First-principles data

With r2SCAN, we obtain for a Ga atom (neighbours O at 1.82, 1.95, 2.05 and 2.18 Å; H at 1.54 Å; nearest metal Ga at 2.74 Å; 1.54 Å from the defect) at an O vacancy holding one H (charge -1; as H on metal; the missing O was bonded to 1 In and 2 Ga; nearest metals Ga at 1.5 Å, In at 1.6 Å, Ga at 2.3 Å, Ga at 3.3 Å and In at 3.4 Å) in amorphous InGaO_x (In/Ga = 1/2) (remark: such values missed their lab check; a learned potential made the glass; metals trap two of the electrons, and in HSE06 such forms are almost never as stable as charge +1) a quadrupole coupling C_Q of ⁷¹Ga of -33.4 MHz and a field-gradient asymmetry η of 0.41.
With PBEsol, we obtain for wurtzite AlN co-doped with Be (4.17% of cation sites) and Ti (4.17% of cation sites) (zero pressure, one Al$_{44}$Be$_2$Ti$_2$N$_{48}$ SQS, single-domain state) (remark: the same calculation in r2SCAN+rVV10 missed its lab check) a piezoelectric constant d33 of 6.7 pm/V, a piezoelectric constant d31 of -2.7 pm/V, a piezoelectric constant d15 of -2.7 pm/V and a piezoelectric constant d33,f of a clamped film (along c) of 4.96 pm/V.